Ru [Fm-3m, #225], Hf_Ru at the (111) CTB by DFT (r2SCAN) (remark: not checked against measurements) => segregation energy (on the site nearest the fault plane, negative if bound) 0.254 eV, segregation energy (on the lowest site near the fault, negative if bound) -0.093 eV
SiC [P63mc, #186], B_Si at the (4,1) SF on (0001), 4H polytype, Zhdanov symbol read towards the Si-terminated face, charge state q = -1 by HSE06 on r2SCAN geometries (VASP) (remark: not checked against measurements; uncertain by about 0.005 eV from the potential step across the fault) => segregation energy (on the site nearest the fault plane, negative if bound, from the bulk's hexagonal site, from the side of the polar fault on which the guest's energy is lower) -0.013 eV, segregation energy (on the lowest site near the fault, negative if bound, from the bulk's hexagonal site, from the side of the polar fault on which the guest's energy is lower) -0.058 eV
RhAl [Pm-3m], Zr on Al's site at the antiphase boundary on (110), with a shift of 1/2[1-11], after sliding sideways from the ideal structure by PBEsol on r2SCAN geometries (remark: not checked against measurements) => segregation energy (on the site nearest the fault plane, negative if bound) -0.593 eV
Ti in place of one Co atom 0.9 Å below the Co/Si-terminated CoSi(100) surface by BEEF-vdW on rescaled rev-vdW-DF2 geometries (remark: the same calculation in rev-vdW-DF2 missed its lab check on pure metals) => segregation energy (from the like site 4.3 Å deep, negative if this site is favored) -1.28 eV
GaP [F-43m], Ti on Ga's site at the intrinsic stacking fault on (111), charge +1 by PBEsol on rescaled r2SCAN geometries (VASP) (remark: not checked against measurements; uncertain by about 0.005 eV from the potential step across the fault) => segregation energy (on the site nearest the fault plane, negative if bound, from the side of the polar fault on which the guest's energy is lower) -0.083 eV
Al [Fm-3m, #225], substitutional W on the Al site at the maximum of the generalized stacking fault energy (GSFE) curve for 1/6[11-2] slip on the (111) plane by PBEsol on r2SCAN geometries (remark: not checked against measurements; the reference site may not be converged) => segregation energy (on the site nearest the fault plane, negative if bound) 0.191 eV, segregation energy (on the lowest site near the fault, negative if bound) -0.013 eV
Mo [Im-3m, #229], substitutional Ga on the Mo site at the maximum of the generalized stacking fault energy (GSFE) curve for 1/2[1-11] slip on the (110) plane by PBEsol on r2SCAN geometries (remark: not checked against measurements) => segregation energy (on the site nearest the fault plane, negative if bound) -0.555 eV
AlN [P63mc, #186], Ca substituting for Al at a prismatic stacking fault (PSF) on (11-20), displacement vector 1/2[1-101], charge state -1 by HSE06 on r2SCAN geometries (remark: not checked against measurements) => segregation energy (on the site nearest the fault plane, negative if bound) -0.669 eV